Computed values

Task: estimate the r2SCAN result for Mo10As7 (P1) (no spin).
Answer: enthalpy of formation -0.16 eV/atom

Q: What does r2SCAN+rVV10 give for CsCuHg$_{2}$Si$_{2}$Te$_{6}$ (P$\bar{1}$, #2)?
A: The enthalpy of formation is -0.31 eV/atom.

Task: estimate the r2SCAN result for C15 CaPt2 (Fd-3m).
Answer: enthalpy of formation -1.02 eV/atom

Q: What does r2SCAN+rVV10 give for ordered AgIn$_{0.5}$Ga$_{0.5}$TeSe (C2, #5)?
A: The enthalpy of formation is -0.40 eV/atom.

Task: estimate the r2SCAN result for K3Co12Ge2As34 (C2/m).
Answer: enthalpy of formation -0.30 eV/atom

Q: What does r2SCAN+D4 give for Ta$_{3}$Nb$_{2}$O$_{11}$ClF (Cmcm, #63)?
A: The enthalpy of formation is -2.93 eV/atom.

Q: What does r2SCAN give for TlBaHfTaO$_{6}$ (F$\bar{4}$3m, #216)?
A: The enthalpy of formation is -3.05 eV/atom.

Task: estimate the r2SCAN result for MgBeAl2Si2N6 (P21).
Answer: enthalpy of formation -1.41 eV/atom

Q: What does PBEsol give for K$_{3}$Pr$_{4}$CuPd$_{24}$O$_{32}$ (Imm2, #44)?
A: The enthalpy of formation is -1.05 eV/atom.

Task: estimate the r2SCAN+rVV10 result for AgPaO$_{3}$ (R$\bar{3}$c, #167).
Answer: enthalpy of formation -2.75 eV/atom

Task: estimate the r2SCAN result for Zr$_{5}$Hg$_{4}$C$_{2}$N$_{2}$ (P3m1, #156).
Answer: enthalpy of formation -0.94 eV/atom

Task: estimate the r2SCAN result for Cs$_{3}$Ga$_{6}$IrS$_{12}$ (R3, #146).
Answer: enthalpy of formation -0.96 eV/atom

Task: estimate the r2SCAN result for CsSc$_{3}$Zr$_{2}$N$_{6}$ (P$\bar{3}$m1, #164).
Answer: enthalpy of formation -1.79 eV/atom

Task: estimate the r2SCAN+U result for NaBiV$_{2}$O$_{8}$ (C2/m, #12).
Answer: enthalpy of formation -1.93 eV/atom

Task: estimate the HSE06+D3 result for SrLaAsTe (R3m).
Answer: enthalpy of formation -1.83 eV/atom

Task: estimate the r2SCAN result for MnU$_{4}$N$_{8}$ (P$\bar{1}$, #2).
Answer: enthalpy of formation -1.35 eV/atom